Computed values

formula, symmetry, system, theory, remark, result, experiment
cubic IrAl2, "Fm-3m, #225", -, PBEsol, without LO-TO splitting, highest phonon wavenumber at q = 0 (without LO–TO splitting) 326 cm-1, -
orthorhombic GeSiO4, "Fmmm, #69", P = 16 GPa, HSE06@PBE, -, calculated band gap 6.60 eV, -
trigonal MgZn3O4, "P3m1, #156", -1% uniaxial deformation along [0001], PBE, doubtful, mean high-frequency relative permittivity 4.415, -
cubic Rb2PtCl6, "Fm-3m, #225", keeping the K2PtCl6 lattice, PBEsol, without LO-TO splitting, highest phonon wavenumber at q = 0 (without LO–TO splitting) 344 cm-1, -
alpha-As2Te3, C2/m, -, r²SCAN+D3(BJ), -, unit-cell parameter a 14.57 Å; unit-cell edge length b 4.018 Å; unit cell dimension c 9.972 Å; density 6.083 g cm⁻³; mean nearest-neighbor separation 2.703 Å; angle β between the conventional lattice vectors a and c 94.97 deg, "a = 14.4 Å (300 K, on the paper's own axes), density = 6.25 g/cm³ (monoclinic)"
orthorhombic PdNiGe2, "Pmn2_1, #31", -1.2% uniaxial deformation along [010], PBEsol, -, first-shell Ge bond distance (max.) 2.880 Å; ⟨ε⊥⟩ 0.471 %, -
Ba2CaWS6, I4/m, -2% biaxial strain in the (001) plane, PBEsol, -, ε⊥ (normal to the (001) plane) 1.505 %, -
rhombohedral Ni3SO6, "R3, #146", -, SevenNet-0 (machine-learned potential), not the ground state; without LO-TO splitting, highest phonon wavenumber at q = 0 (without LO–TO splitting) 796 cm-1, -
monoclinic Hf2CrN3, "C2/m, #12", Immm configuration, PBE, -, total magnetic moment per atom 0.36 μB per atom, -
CeTe3, -, "2D sheet, in-plane εxx = εyy = +1%", LDA, -, mean nearest-neighbor separation 3.147 Å; thickness between the outermost atoms 8.842 Å; d_min(Te–first shell) 3.093 Å; first-shell Te bond distance (max.) 3.241 Å, -
tetragonal TaSbSe5, "I4mm, #107", -, PBE, -, cell volume per atom 47.4 Å³/atom, -
monoclinic CaMgH4, "P2_1/m, #11", -2.25% equibiaxial strain in (010), PBE, -, calculated Eg^dir 3.048 eV, -
tetragonal Hf2NS, "P4/mmm, #123", -, PBE, -, ΔHf -1.06 eV per atom, -
orthorhombic Ag4AuCuSn2, "Amm2, #38", -, PBE, -, density of states within about 0.2 eV of the Fermi energy 0.268 states/eV per atom, -
trigonal Sn3C, "P-3m1, #164", -, PET-MAD-S 1.6 (machine-learned potential), -, ΔHf 0.77 eV per atom, -
Hf2ZrVN4, Pmm2, -, MACE-MPA-0 (machine-learned potential), -, B0 248 GPa, -